Calculated properties

amorphous SiO2 surface bearing 4.1 OH groups per nm², reaction Al(iBu)3 → AlC8H18* + C4H9* (Al(iBu)3 = triisobutylaluminium), 1.45 nm² cell; ωB97M-V//r2SCAN+rVV10 (remark: r2SCAN+rVV10 missed its lab check on barriers; one patch of a glass that a learned potential made; the slab has a lower form); activation barrier (from the adsorbed state): 1.26 eV; transition-state energy (relative to the separated reactants): -0.25 eV
pristine Cu(111), reaction Ru(tmm)(CO)3 → Ru(tmm)(CO)2* + CO* (Ru(tmm)(CO)3 = tricarbonyl(trimethylenemethane)ruthenium) at a full inhibitor layer of trichloro(propyl)silane (bound by Si(nPr)Cl3 → SiC3H7Cl2* + Cl*; 2.0 per nm²), 1.48 nm² cell; r2SCAN+rVV10 (remark: a spectator ligand has slipped on or left its metal; the inhibitors move aside, over an unknown barrier); Bader charge of the reacting Cu atom at the transition state: 0.15 e; Bader charge of the reacting Ru atom at the transition state: 0.73 e; Bader charge of the reacting C atom at the transition state: 0.70 e
perovskite compound RbTaO3, stress-free, space group Amm2; PBEsol (remark: not checked against measurements; its symmetry isn't settled; one mode may be slightly unstable); lowest zone-center optical phonon (20-atom cell, no LO-TO splitting): 12 cm-1; highest zone-center optical phonon (20-atom cell, no LO-TO splitting): 874 cm-1
vacant O site in amorphous In–Ga–Zn oxide (In:Ga:Zn = 2:3:1), mean over samples, Fermi level at the conduction band minimum, against ½O2; HISS (remark: a learned potential made the glass; not checked against measurements); lowest formation energy plus long-range migration barrier (charge +2): 4.67 eV